Simulation summary

According to PBE+D3, Ga2SeS (space group R3m, rhombohedral) (under 6 GPa) has a volume of 20.6 Å³ per atom. At the GW (G₀W₀@PBE) level, ZrO2 (space group P42/nmc, tetragonal) shows a calculated band gap of 5.51 eV. In the lab, ZrO2 (P42/nmc) shows a band gap of 5.8 eV (tetragonal). According to LAK, Ru2SrBaO6 (space group Imm2, orthorhombic) (+3% strain applied along the [010] axis) has a net magnetic moment of 0.40 μB per atom. According to PET-OMat-S (machine-learned potential), MoTiTaP3 (space group P3m1, trigonal) has a bulk modulus of 173 GPa. At the GFN1-xTB (tight binding) level, zinc-blende SiGe shows a bulk modulus of 76 GPa. According to LDA (VWN), a freestanding sheet of BN has a calculated smallest direct gap of 4.537 eV. At the PET-OMat-S (machine-learned potential) level, cubic Laves phase Ir2Sr (-1.2% strain applied along the [111] axis) shows an energy relative to the unstrained cell of 1.110 meV/atom and a uniaxial stress, positive in tension of -1.517 GPa. At the DFT (PBEsol) level, MgGeO3 (space group C2/m) (+2% biaxial strain in the (001) plane) shows a hole mass (harmonic mean over directions) of 3.008 m_e and a mean in-plane stress, positive in tension of 5.117 GPa. At the DFT (r2SCAN) level, W2S3Te (space group P3m1, trigonal) (remark: doubtful: it includes the strain energy of another functional's geometry) shows a formation energy of -0.63 eV per atom. At the PET-OMat-S (machine-learned potential) level, Y2InSc2N5 (space group R-3m, rhombohedral) shows an elastic constant C44 of 97.31 GPa, a Poisson's ratio (Hill average) of 0.235, a longitudinal speed of sound in a polycrystal of 7.389 km/s, a transverse speed of sound in a polycrystal of 4.348 km/s and an elastic Debye temperature of 608.8 K. According to PET-OMat-S (machine-learned potential), 4H-SiC (space group P63mc, hexagonal) has a formation energy of -0.26 eV per atom. As measured, it has a formation enthalpy of -66.6 kJ/mol (4H). According to rigid-ion Morse (force field), SnTiCa2O6 (space group P4/mmm, tetragonal) has a lowest optical phonon at the zone centre (negative if imaginary) of -188.3 cm⁻¹.